Crystal	Symmetry	System	Method	Remark	Isotropic part of the ²⁹Si hyperfine tensor [MHz]	Silicon-29 dipolar hyperfine coupling constant (A∥ − A_iso)/2 [MHz]
α-quartz SiO2	P3221	B on Si's site next to B on Si's site, charge -1, spin 1/2, about C1 symmetry, nucleus: Si with 4 O at 1.59 to 1.63 Å, 3.42 Å from the atom with the most spin	PBEsol on HSE06 geometries	the isotropic part lacks core polarization	3.34	-0.54
4H-SiC	P63mc	Cr on Si's site, 4H polytype, charge -2, spin 2, on the quasi-cubic site of Si, about C3v symmetry, nucleus: Si with 4 C at 1.81 to 1.90 Å, 3.08 Å from the atom with the most spin, mean of 6 alike	PBEsol on HSE06 geometries	the isotropic part lacks core polarization	-12.7	-0.41
diamond cubic Si	Fd-3m	Ni on Si's site, charge +1, spin 1/2, about C3v symmetry, nucleus: Si with 1 Ni at 2.28 Å and 3 Si at 2.36 Å, 2.28 Å from the atom with the most spin	PBEsol on HSE06 geometries	sensitive to the k-mesh; the isotropic part lacks core polarization	-74.4	-21.7
beta-silicon nitride	-	C_Si–Vac_Si, charge 0, spin 1, about C1 symmetry, nucleus: Si with 4 N at 1.70 to 1.84 Å, 3.02 Å from the atom with the most spin	PBEsol on HSE06 geometries	the ground state is unsure; the isotropic part lacks core polarization	4.73	-0.65